Task: estimate the HISS result for W substituting for In, with extra H, close to the interface of amorphous Al₂O₃ with bixbyite-type In₂O₃(001) (at a depth of 3.7 Å from interface 1 in bixbyite In₂O₃) (remark: one site in one model; shallow levels aren't counted; the passivant doesn't stay bonded at the defect).
Answer: stable charge with the Fermi level at the VBM of bixbyite In2O3 4 e and stable charge with the Fermi level at the CBM of bixbyite In2O3 2 e

Q: What does scalar-relativistic r2SCAN give for the Zn + Ru system (two neutral atoms in free space) (minimum-energy electronic state among those found)?
A: The highest occupied orbital energy (0.3 Å apart) is -4.48 eV, the highest occupied orbital energy (0.35 Å apart) is -4.64 eV, the highest occupied orbital energy (0.4 Å apart) is -4.64 eV, the highest occupied orbital energy (0.45 Å apart) is -4.68 eV, the highest occupied orbital energy (0.5 Å apart) is -3.53 eV and the highest occupied orbital energy (0.6 Å apart) is -4.71 eV.

Q: What does rev-vdW-DF2 give for BCl₃ on the (111) surface of molybdenum?
A: The zero-point energy change on adsorption is -0.03 eV, the net Bader charge on the adsorbate is -0.98 e, the work function change on adsorption (one adsorbate per 1.2 nm²) is 0.15 eV and the highest harmonic wavenumber of the adsorbate is 522 cm-1.

Q: What does LAK on r2SCAN geometries give for an In atom (bonded to 5 O; 3.93 Å from the defect) at an O vacancy holding one H (charge -1; as H on metal; the missing O was bonded to 1 In and 2 Ga; nearest metals Ga at 1.5 Å, Zn at 1.6 Å, Zn at 2.3 Å, Ga at 2.5 Å and Ga at 3.0 Å) in a-InGaZnO₄ (remark: such values missed their lab check, which had only other elements; a learned potential made the glass; metals trap two of the electrons, and in HSE06 such forms are almost never as stable as charge +1)?
A: The quadrupole coupling C_Q of ¹¹⁵In is 209 MHz.

Task: estimate the r2SCAN+rVV10 on rescaled r2SCAN geometries result for the fluorine interstitial in TiAl [P4/mmm, no. 123] (P_HF = P_H₂ = 1 bar, solid solution only, compounds not considered) (remark: not checked against measurements; run without spin, though r2SCAN would give the crystal moments).
Answer: log10 of the solubility in F atoms per host atom (100 °C) -13.0, log10 of the solubility in F atoms per host atom (400 °C) -9.3 and log10 of the solubility in F atoms per host atom (800 °C) -7.5

Q: What does r²SCAN give for an O atom (bonded to 2 In and 1 Ga; 3.08 Å from the defect) at an O vacancy holding two H (charge +2; as one H on metal and a hydroxyl; the missing O was bonded to 2 In and 2 Zn; nearest metals In at 2.0 Å, Zn at 2.2 Å, In at 2.4 Å, Zn at 2.7 Å and Zn at 3.1 Å) in a-InGaZnO (In:Ga:Zn = 3:1:1) (remark: such values missed their lab check; a learned potential made the glass)?
A: The quadrupole coupling C_Q of ¹⁷O is 4.56 MHz and the field-gradient asymmetry η is 0.23.

Q: What does LAK on r2SCAN geometries give for a Zn atom (bonded to 4 O; 2.57 Å from the defect) at interstitial H (charge +1; as a hydroxyl; nearest metals Ga at 2.3 Å, Zn at 2.6 Å, Ga at 2.7 Å, Zn at 2.9 Å and Zn at 3.1 Å) in amorphous Ga-Zn oxide (Ga:Zn = 1:5) (remark: such values missed their lab check; a learned potential made the glass)?
A: The quadrupole coupling C_Q of ⁶⁷Zn is 19.6 MHz.

Task: estimate the r2SCAN on HSE06 geometries result for the tin–carbon complex (Sn_Si–C_O) in α-quartz SiO₂ (charge -1, spin 1/2, about C1 symmetry, nucleus: O with 1 Si at 1.58 Å and 1 Sn at 1.96 Å, 3.31 Å from the atom with the most spin).
Answer: quadrupole coupling eQVzz/h of ¹⁷O -4.53 MHz and net spin on the atom (in its Voronoi cell) 0.014 electrons

Q: What does PBE0-D3(BJ)/SMD//B3LYP-D4 give for Si–Si bond cleavage by HF in water at the (100)-like Si(OH)F-Si edge site of the H-terminated Si10 cage cluster (1 M etchant, 3 more waters treated explicitly, associative channel) (remark: this method missed its lab check; in ωB97M-V/SMD it lies below a neighboring minimum, so is no barrier from that side)?
A: The Gibbs energy of the third transition state relative to the separated reactants (2 H transfers, 25 °C) is 38.6 kJ/mol.

Q: What does HSE06 on r2SCAN geometries give for slip by 1/6[11-2] on the (111) plane in BN [F-43m, no. 216] (slip between the narrowly spaced planes (glide set), 10×10²⁰ valence-band holes per cubic centimetre) (remark: not checked against measurements)?
A: The unstable stacking fault energy (relaxed only along the normal) is 3155 mJ/m² and the fault energy after the whole slip (relaxed only along the normal) is 204 mJ/m².

Task: estimate the PBEsol ΔSCF on r2SCAN+rVV10 geometries result for an Al atom (in AlCl2; bonded to 2 Cl, and to 3 Ru of the surface) of reacted AlCl3 (split into AlCl2 (on Ru) and Cl (on Ru)) on clean (0001) surface of ruthenium (coverage 0.99 × 10¹⁴ cm⁻²) (remark: not checked against measurements; other products may be lower).
Answer: core-level Al 2p3/2 binding-energy shift (relative to Al bonded to 3 Cl in gaseous AlCl3, after adding the adsorbate-free surface's work function) -4.27 eV

Q: What does r2SCAN+rVV10 give for single In atom on freestanding 1H-WSe₂ monolayer with one Se vacancy in the top Se layer (as adsorbed, incident from above, supercell with 80 atoms in the sheet)?
A: The highest filled level relative to the vacuum (on the atom's side) is -4.69 eV and the lowest empty level relative to the vacuum (on the atom's side) is -4.11 eV.